Within r2SCAN+rVV10, Cs3BiSe3 [P2_13, no. 198] is found to have a formation enthalpy of -1.2 eV per atom.

NbNiTe5 [Cmcm, no. 63] was studied in r2SCAN+rVV10, where its formation enthalpy equals -0.4 eV per atom.

Zr2Ir [I4/mcm, no. 140] was studied in r²SCAN, where its formation enthalpy equals -0.7 eV per atom.

Within r2SCAN+U, TaV2O6 [P1, no. 1] is found to have a formation enthalpy of -2.7 eV per atom.

half-Heusler ScPtSn was studied in r²SCAN, where its formation enthalpy equals -1.1 eV per atom.

Within r2SCAN+rVV10, BaSr3Zn4Sn19 [R3m, no. 160] is found to have a formation enthalpy of -0.3 eV per atom.

Rb2Sn2Te3 [I2_13, no. 199] was studied in r²SCAN, where its formation enthalpy equals -0.7 eV per atom.

Within r2SCAN+rVV10, titanium diantimonide (TiSb2) [I4/mcm, no. 140] is found to have a formation enthalpy of -0.5 eV per atom.

Al2SnO5 [Pbam, no. 55] was studied in r²SCAN, where its formation enthalpy equals -2.7 eV per atom.

Within HSE, In5Ta5O4(CN2)F20 [Cm, no. 8] is found to have a formation enthalpy of -2.6 eV per atom.

Fe3Be2Si3 [P4/mmm, no. 123] was studied in GGA-PBEsol, where its formation enthalpy equals -0.5 eV per atom.

thallium bismuth selenide (TlBiSe2) [R-3m, no. 166] was studied in HSEsol, where its formation enthalpy equals -0.5 eV per atom.